Calculated properties

| Crystal | System | Functional | Remark | Result |
|---|---|---|---|---|
| SiH2SiH2* dissociation to 2 SiH2* on the Si termination of Mo3Si(110), precovered with 5.9 O per nm² | lateral cell area: 1.35 nm² | harmonic transition-state theory on r2SCAN+rVV10//rev-vdW-DF2 | the same calculation in rev-vdW-DF2 missed its lab check on clean surfaces' barriers; an adsorbate has partly split; the saddle has no imaginary mode on a rigid slab; the layer rearranges into a higher form than its reference, and a lower one may exist | log10 of the forward rate constant in s⁻¹ (200 °C) 8.3; log10 of the forward rate constant in s⁻¹ (300 °C) 9.1; log10 of the forward rate constant in s⁻¹ (400 °C) 9.6 |
| reaction SiN(C(CH3)(NCH3))(CH3)* → Me-amd* + Si* on Co/Si-terminated CoSi2(110) | Me-amd: N,N'-dimethylacetamidinate | harmonic transition-state theory on optB88-vdW//rev-vdW-DF2 | the same calculation in rev-vdW-DF2 missed its lab check on barriers | log10 of the forward rate constant in s⁻¹ (200 °C) 6.0; log10 of the forward rate constant in s⁻¹ (300 °C) 7.0; log10 of the forward rate constant in s⁻¹ (400 °C) 7.8; log10 of the backward rate constant in s⁻¹ (300 °C, per site at unit coverages) 7.7 |
| CH3NHCCH* dissociating to CH3NCCH* + H* on Al/Cu-terminated θ-CuAl2(101) | - | harmonic transition-state theory on optB88-vdW//rev-vdW-DF2 | the same calculation in rev-vdW-DF2 missed its lab check on barriers; the surface itself rearranges | log10 of the forward rate constant in s⁻¹ (200 °C) -0.1; log10 of the forward rate constant in s⁻¹ (300 °C) 2.1; log10 of the forward rate constant in s⁻¹ (400 °C) 3.7; log10 of the backward rate constant in s⁻¹ (300 °C, per site at unit coverages) 3.2; log10 of the reaction probability per collision from the gas (300 °C) 0.0 |
| RhH(CO)4(a) → RhH(CO)3(a) + CO(a) on hydrogen-precovered rhodium (111) at 9.9 H nm⁻² | lateral cell area: 1.01 nm² | harmonic transition-state theory on r2SCAN+rVV10//rev-vdW-DF2 | the same calculation in rev-vdW-DF2 missed its lab check on clean surfaces' barriers; an adsorbed state may be short-lived; it may split as it lands; the slab's lower magnetic state isn't used; may be too fast, as any rise to the separated fragments isn't counted | log10 of the forward rate constant in s⁻¹ (200 °C) 12.5; log10 of the forward rate constant in s⁻¹ (300 °C) 12.5; log10 of the forward rate constant in s⁻¹ (400 °C) 12.5 |
| Mo(CH2CHCHCH2)3* → Mo(CH2CHCHCH2)2(CH2CHCCH2)* + H* on Mo(110) precovered with 11.4 H/nm² | lateral cell area: 1.75 nm² | harmonic transition-state theory on RPBE//rev-vdW-DF2 | may be too fast, as any rise to the separated fragments isn't counted; the reactant is unbound in this method, so this means little | log10 of the forward rate constant in s⁻¹ (200 °C) 7.7; log10 of the forward rate constant in s⁻¹ (300 °C) 8.7; log10 of the forward rate constant in s⁻¹ (400 °C) 9.4 |
| the reaction CH3OH* → CH3* + OH* on Ru(0001) precovered with 1.3 PhEt per nm² | 1.59 nm² cell, PhEt: ethylbenzene | harmonic transition-state theory on rev-vdW-DF2 | this method missed its lab check on clean surfaces' barriers; only an estimate, as no saddle converged | log10 of the forward rate constant in s⁻¹ (200 °C) 1.3; log10 of the forward rate constant in s⁻¹ (300 °C) 3.2; log10 of the forward rate constant in s⁻¹ (400 °C) 4.4; log10 of the backward rate constant in s⁻¹ (300 °C, per site at unit coverages) -4.6; log10 of the reaction probability per collision from the gas (300 °C, if the layer doesn't block it) -7.9 |
| dissociation of adsorbed Ni(CO)4 into adsorbed Ni(CO)3 and CO on the Ni/Si-terminated NiSi(111) surface bearing 4.3 I atoms per nm² | lateral cell area: 1.16 nm² | harmonic transition-state theory on r2SCAN+rVV10//rev-vdW-DF2 | the same calculation in rev-vdW-DF2 missed its lab check on clean surfaces' barriers; may be too fast, as any rise to the separated fragments isn't counted | log10 of the forward rate constant in s⁻¹ (200 °C) 5.7; log10 of the forward rate constant in s⁻¹ (300 °C) 6.2; log10 of the forward rate constant in s⁻¹ (400 °C) 6.6; log10 of the reaction probability per collision from the gas (300 °C, if the layer doesn't block it) -6.3 |
| elementary step N2O* → N2* + O* on EtCp-covered Ir(111) (1.9 EtCp nm⁻²) | lateral cell area: 1.61 nm² | harmonic transition-state theory on RPBE//rev-vdW-DF2 | no saddle was found on the path; the reactant is unbound in this method, so this means little | log10 of the forward rate constant in s⁻¹ (200 °C) 11.4; log10 of the forward rate constant in s⁻¹ (300 °C) 11.8; log10 of the forward rate constant in s⁻¹ (400 °C) 12.0 |
| formation of surface-bound Al(N(CH3)2)F and N(CH3)2 species from adsorbed Al(N(CH3)2)2F on the (110) face of RuAl terminated by aluminum and ruthenium | - | harmonic transition-state theory on rev-vdW-DF2 | this method missed its lab check on barriers | log10 of the forward rate constant in s⁻¹ (200 °C) 7.2; log10 of the forward rate constant in s⁻¹ (300 °C) 8.1; log10 of the forward rate constant in s⁻¹ (400 °C) 8.8; log10 of the backward rate constant in s⁻¹ (300 °C, per site at unit coverages) 10.1; log10 of the reaction probability per collision from the gas (300 °C) 0.0 |
| surface reaction H2* + F* → HF* + H* at the Si-terminated HfSi(210) facet (axis convention b < c < a) | - | harmonic transition-state theory on optB88-vdW//rev-vdW-DF2 | the same calculation in rev-vdW-DF2 missed its lab check on barriers | log10 of the forward rate constant in s⁻¹ (200 °C, per site at unit coverages) -5.5; log10 of the forward rate constant in s⁻¹ (300 °C, per site at unit coverages) -2.4; log10 of the forward rate constant in s⁻¹ (400 °C, per site at unit coverages) -0.3; log10 of the backward rate constant in s⁻¹ (300 °C, per site at unit coverages) 10.2 |
| reaction Al(C2H5)3* → Al(C2H5)2* + C2H5* on Al/Ni-terminated NiAl(110) precovered with 2.4 dmap per nm² | 1.64 nm² cell, dmap: 1-dimethylamino-2-propoxide | harmonic transition-state theory on r2SCAN+rVV10//rev-vdW-DF2 | the same calculation in rev-vdW-DF2 missed its lab check on clean surfaces' barriers; it may split as it lands; the layer has a lower arrangement that the search missed; the saddle has no imaginary mode on a rigid slab; may be too fast, as any rise to the separated fragments isn't counted | log10 of the forward rate constant in s⁻¹ (200 °C) 2.8; log10 of the forward rate constant in s⁻¹ (300 °C) 3.8; log10 of the forward rate constant in s⁻¹ (400 °C) 4.6 |
| reaction SiH2SiH2* → 2 SiH2* on Ni-terminated δ-Ni2Si(100) (axes b < a < c) precovered with 13.4 Si per nm² | lateral cell area: 1.05 nm² | harmonic transition-state theory on optB88-vdW//rev-vdW-DF2 | the same calculation in rev-vdW-DF2 missed its lab check on clean surfaces' barriers; the surface itself rearranges; the barrier may be too high, as the path starts above the reactants' lowest state; the saddle has no imaginary mode on a rigid slab | log10 of the forward rate constant in s⁻¹ (200 °C) 1.9; log10 of the forward rate constant in s⁻¹ (300 °C) 3.7; log10 of the forward rate constant in s⁻¹ (400 °C) 5.0 |
| SiH2I2(ads) → SiH2I(ads) + I(ads) on C54 TiSi2(111) (Si termination, CH3 precoverage 10.3 nm⁻²) | lateral cell area: 1.36 nm² | harmonic transition-state theory on optB88-vdW//rev-vdW-DF2 | the same calculation in rev-vdW-DF2 missed its lab check on clean surfaces' barriers; the surface itself rearranges; the layer rearranges into a lower form than its reference; the layer has a lower arrangement that the search missed; counts from the reactant's rearranged layer; may include a further rebuilding of the surface; the barrier may be too low, as DFT didn't follow the whole path | log10 of the forward rate constant in s⁻¹ (200 °C) -4.5; log10 of the forward rate constant in s⁻¹ (300 °C) -1.3; log10 of the forward rate constant in s⁻¹ (400 °C) 0.9 |
| reaction Co(acac)2* → Co(CH3C(O)CHC(CH2)O)(acac)* + H* on Co/Si-terminated CoSi(100) precovered with 3.8 I per nm² | 1.56 nm² cell, acac: acetylacetonate | harmonic transition-state theory on rev-vdW-DF2 | this method missed its lab check on clean surfaces' barriers; a pose with a barely broken bond is lower; an adsorbed state may be short-lived; the barrier may be too high, as the path starts above the reactants' lowest state; the search may have missed a lower arrangement of the layer; may be too fast, as any rise to the separated fragments isn't counted | log10 of the forward rate constant in s⁻¹ (200 °C) 0.1; log10 of the forward rate constant in s⁻¹ (300 °C) 2.2; log10 of the forward rate constant in s⁻¹ (400 °C) 3.6 |
| reaction Al(dmap)Cl2* → Al(dmap)Cl* + Cl* on Al-terminated Ni2Al3(10-11) | dmap: 1-dimethylamino-2-propoxide | harmonic transition-state theory on optB88-vdW//rev-vdW-DF2 | the same calculation in rev-vdW-DF2 missed its lab check on barriers | log10 of the forward rate constant in s⁻¹ (200 °C) 11.8; log10 of the forward rate constant in s⁻¹ (300 °C) 12.0; log10 of the forward rate constant in s⁻¹ (400 °C) 12.1; log10 of the backward rate constant in s⁻¹ (300 °C, per site at unit coverages) 8.1; log10 of the reaction probability per collision from the gas (300 °C) 0.0 |
| CH3CH2CHC(ads) → CH3CHCHC(ads) + H(ads) on tetragonal MoSi2(110) (Mo/Si termination) | - | harmonic transition-state theory on optB88-vdW//rev-vdW-DF2 | the same calculation in rev-vdW-DF2 missed its lab check on barriers | log10 of the forward rate constant in s⁻¹ (200 °C) 6.0; log10 of the forward rate constant in s⁻¹ (300 °C) 7.1; log10 of the forward rate constant in s⁻¹ (400 °C) 7.9; log10 of the backward rate constant in s⁻¹ (300 °C, per site at unit coverages) 6.4 |
| the reaction Hf(CH3)Cp2* → Hf(CH3)(Cp)* + (Cp)* on Hf/N-terminated HfN(100) | - | harmonic transition-state theory on optB88-vdW//rev-vdW-DF2 | the same calculation in rev-vdW-DF2 missed its lab check on barriers | log10 of the forward rate constant in s⁻¹ (200 °C) 4.1; log10 of the forward rate constant in s⁻¹ (300 °C) 5.8; log10 of the forward rate constant in s⁻¹ (400 °C) 7.0; log10 of the backward rate constant in s⁻¹ (300 °C, per site at unit coverages) -3.8 |
| cyclo[CH2CH2CH2CH2CH2CH2]* → cyclo[CH2CH2CH2CH2CH2CH]* + H* on Si/Ti-terminated Ti5Si3(0001) | - | harmonic transition-state theory on r2SCAN+rVV10//rev-vdW-DF2 | the same calculation in rev-vdW-DF2 missed its lab check on barriers; run without spin, with rev-vdW-DF2's change with spin added; the program warned about an electronic state | log10 of the forward rate constant in s⁻¹ (200 °C) 8.8; log10 of the forward rate constant in s⁻¹ (300 °C) 9.3; log10 of the forward rate constant in s⁻¹ (400 °C) 9.7; log10 of the backward rate constant in s⁻¹ (300 °C, per site at unit coverages) -6.6; log10 of the reaction probability per collision from the gas (300 °C) -0.3 |
| CH3CH(CH2)CH3 ligand loss, Al(CH3CH(CH2)CH3)2(C5H4Et)(ads) → Al(CH3CH(CH2)CH3)(C5H4Et)(ads) + CH3CH(CH2)CH3(ads), on the mixed Al/Ir-terminated IrAl(110) surface | - | harmonic transition-state theory on optB88-vdW//rev-vdW-DF2 | the same calculation in rev-vdW-DF2 missed its lab check on barriers; an adsorbate's ring lies on the surface, and has nearly left its metal; only an estimate, as no saddle converged | log10 of the forward rate constant in s⁻¹ (200 °C) 7.5; log10 of the forward rate constant in s⁻¹ (300 °C) 8.6; log10 of the forward rate constant in s⁻¹ (400 °C) 9.3; log10 of the backward rate constant in s⁻¹ (300 °C, per site at unit coverages) 4.2 |
| dissociation of adsorbed ZrBr2 into adsorbed ZrBr and adsorbed Br on the Si-terminated (021) surface of ZrSi2 (c < a < b setting) | - | harmonic transition-state theory on RPBE//rev-vdW-DF2 | - | log10 of the forward rate constant in s⁻¹ (200 °C) 4.5; log10 of the forward rate constant in s⁻¹ (300 °C) 5.9; log10 of the forward rate constant in s⁻¹ (400 °C) 6.9; log10 of the backward rate constant in s⁻¹ (300 °C, per site at unit coverages) 5.9 |